DFT results

| Crystal | System | Functional | Remark | Result |
|---|---|---|---|---|
| gaseous WF2(OH) | name: difluoro(hydroxo)tungsten | r2SCAN-D4//ωB97X-D3(BJ) | not checked against measurements; a ground state's spin is unsure | IP_vert 8.37 eV; adiabatic ionisation potential (AIP) 7.54 eV; E(neutral) − E(anion) with both at the neutral equilibrium geometry 0.92 eV; EA (adiabatic) 0.99 eV |
| gaseous Rh(O)H2 | name: dihydridooxorhodium | B2GP-PLYP-D3(BJ)//ωB97X-D3(BJ) | not checked against measurements | IP_vert 9.39 eV; adiabatic ionisation energy to the rearranged cation 8.49 eV; E(neutral) − E(anion) with both at the neutral equilibrium geometry 2.19 eV; EA (adiabatic) 2.36 eV; vertical detachment energy (VDE) of the anion 2.55 eV |
| gaseous BH2Ph | name: phenylborane | B2GP-PLYP-D3(BJ)//ωB97X-D3(BJ) | not checked against measurements | IP_vert 9.47 eV; adiabatic ionisation potential (AIP) 9.21 eV; E(neutral) − E(anion) with both at the neutral equilibrium geometry 0.20 eV; EA (adiabatic) 0.34 eV; vertical detachment energy (VDE) of the anion 0.36 eV |
| gaseous WCl5 | name: tungsten pentachloride | ωB97M-V//ωB97X-D3(BJ) | not checked against measurements | IP_vert 8.97 eV; adiabatic ionisation potential (AIP) 8.82 eV; E(neutral) − E(anion) with both at the neutral equilibrium geometry 3.30 eV; EA (adiabatic) 3.58 eV; vertical detachment energy (VDE) of the anion 3.80 eV |
| gaseous MgCl(NH2) | name: amidochloromagnesium | CCSD(T)//ωB97X-D3(BJ) | not checked against measurements | IP_vert 9.27 eV; adiabatic ionisation potential (AIP) 8.98 eV; E(neutral) − E(anion) with both at the neutral equilibrium geometry 0.19 eV; EA (adiabatic) 0.62 eV; vertical detachment energy (VDE) of the anion 1.32 eV |
| gaseous InCl(OtBu) | name: (tert-butoxo)chloroindium | r2SCAN-D4//ωB97X-D3(BJ) | not checked against measurements | IP_vert 8.20 eV; E(neutral) − E(anion) with both at the neutral equilibrium geometry 2.15 eV; EA (adiabatic) 2.82 eV; vertical detachment energy (VDE) of the anion 3.27 eV |
| gaseous Sn(NMe2) | name: (dimethylamido)tin | B2GP-PLYP-D3(BJ)//ωB97X-D3(BJ) | not checked against measurements | IP_vert 6.27 eV; adiabatic ionisation potential (AIP) 6.24 eV; E(neutral) − E(anion) with both at the neutral equilibrium geometry 0.40 eV; EA (adiabatic) 0.58 eV; vertical detachment energy (VDE) of the anion 0.78 eV |
| gaseous SeCl(SMe) | name: chloro(methanethiolato)selenium | PBE0-D3(BJ)//ωB97X-D3(BJ) | not checked against measurements | IP_vert 8.90 eV; adiabatic ionisation potential (AIP) 8.48 eV; E(neutral) − E(anion) with both at the neutral equilibrium geometry 0.44 eV; EA (adiabatic) 1.66 eV; vertical detachment energy (VDE) of the anion 2.88 eV |
| gaseous N(OH) | name: hydroxonitrogen | B2GP-PLYP-D3(BJ)//ωB97X-D3(BJ) | not checked against measurements | IP_vert 10.50 eV; adiabatic ionisation potential (AIP) 9.81 eV |
| gaseous InHF | name: fluorohydridoindium | CCSD(T)//ωB97X-D3(BJ) | not checked against measurements | IP_vert 8.72 eV; adiabatic ionisation potential (AIP) 7.70 eV; E(neutral) − E(anion) with both at the neutral equilibrium geometry 1.67 eV; EA (adiabatic) 2.02 eV; vertical detachment energy (VDE) of the anion 2.25 eV |
| gaseous NbO(OMe)2 | name: dimethoxooxoniobium | PBE0-D3(BJ)//ωB97X-D3(BJ) | not checked against measurements | IP_vert 7.42 eV; adiabatic ionisation potential (AIP) 7.09 eV; E(neutral) − E(anion) with both at the neutral equilibrium geometry 0.59 eV; EA (adiabatic) 0.73 eV; vertical detachment energy (VDE) of the anion 0.80 eV |
| gaseous RhI(CO)3 | name: tricarbonyliodorhodium | B2GP-PLYP-D3(BJ)//ωB97X-D3(BJ) | not checked against measurements | IP_vert 8.67 eV; adiabatic ionisation potential (AIP) 8.91 eV; EA (adiabatic) 1.86 eV |